Calculated properties

When orthorhombic CaPbTi₂O₆ (Pmm2, #25) is calculated with PBEsol, the heat of formation is -2.77 eV/atom.
When ullmannite-type PdSbS (P2₁3, #198) is calculated with PET-OMAD-S (machine-learned potential), the heat of formation is -0.46 eV/atom.
We ran PET-OMat-S+D3(BJ) (machine-learned potential) on a freestanding sheet of hexagonal PbZnTe₂ (P6₃mc, #186) (1L) and found that its heat of formation is -0.09 eV/atom.
When orthorhombic Hf₂Zr₃Si₂N₃ (Immm, #71) is calculated with PET-MAD-S 1.6 (machine-learned potential), the heat of formation is -1.15 eV/atom.
We ran PBEsol on trigonal Cu₂AsBr (P3m1, #156) and found that its heat of formation is -0.01 eV/atom.
When ilmenite cadmium metastannate (R3̄, #148) is calculated with vdW-DF, the heat of formation is -1.50 eV/atom.
When orthorhombic TiNbSi₂ (Cmmm, #65) is calculated with LDA (remark: doubtful: it includes the strain energy of another functional's geometry), the heat of formation is -0.50 eV/atom.
We ran PET-OMAD-S (machine-learned potential) on cubic CsRbSnI₆ (F4̄3m, #216) and found that its heat of formation is -1.05 eV/atom.
When a freestanding sheet of monoclinic CuClBr (Cm, #8) (1L) is calculated with PBE+D3(BJ), the heat of formation is -0.43 eV/atom.
We ran LDA on SbTaO4 (Pnna) (remark: doubtful: it includes the strain energy of another functional's geometry) and found that its heat of formation is -2.58 eV/atom.
When ZnTe (P63mc) is calculated with PBEsol, the heat of formation is -0.40 eV/atom. As measured, ZnTe (F-43m) has a formation enthalpy of -28.1 kcal/mol (298 K).
When orthorhombic nickel germanide (Pnma, #62) is calculated with PBE, the heat of formation is -0.31 eV/atom.
When orthorhombic ordered Ge₀.₅Sn₀.₅O₂ (Cmmm, #65) is calculated with rev-vdW-DF2 (remark: doubtful: it includes the strain energy of another functional's geometry), the heat of formation is -1.79 eV/atom.
When orthorhombic PtMo₃Te₈ (Pmm2, #25) is calculated with r2SCAN+rVV10 (remark: doubtful: it includes the strain energy of another functional's geometry), the heat of formation is -0.18 eV/atom.
When orthorhombic ordered Cd₀.₇₅Zn₀.₂₅Te₀.₅S₀.₅ (Cmm2, #35) is calculated with LDA, the heat of formation is -0.47 eV/atom.
When PdNiSi2 (P21/m) is calculated with rev-vdW-DF2 (remark: doubtful: it includes the strain energy of another functional's geometry), the heat of formation is -0.49 eV/atom.
When monoclinic MgPb₄SnSe₄S₂ (P2/m, #10) is calculated with PBEsol (remark: doubtful: it includes the strain energy of another functional's geometry), the heat of formation is -0.61 eV/atom.
When monoclinic HfSn₃O₈ (C2/m, #12) is calculated with PBE, the heat of formation is -1.96 eV/atom.
We ran MACE-MPA-0 (machine-learned potential) on cubic ordered Na₁.₅Li₀.₅O (Pn3̄m, #224) and found that its heat of formation is -1.37 eV/atom.
When monoclinic BiAsSb₂S₆ (Cm, #8) is calculated with PET-OMat-S+D3(BJ) (machine-learned potential), the heat of formation is -0.30 eV/atom.
We ran LDA on YScAlN3 (P3m1) (remark: doubtful: it includes the strain energy of another functional's geometry) and found that its heat of formation is -1.91 eV/atom.
When orthorhombic CoNiAl₂ (Pmma, #51) is calculated with PET-OMat-S (machine-learned potential), the heat of formation is -0.62 eV/atom.
When alpha-quartz silica (P3₂21, #154) is calculated with PW91 (remark: doubtful: it includes the strain energy of another functional's geometry), the heat of formation is -2.74 eV/atom. Measurements on it find a formation enthalpy of -910.94 kJ/mol (alpha quartz).
When rhombohedral scandium aluminate (ScAlO₃) (R3c, #161) is calculated with MACE-MPA-0 (machine-learned potential), the heat of formation is -3.39 eV/atom.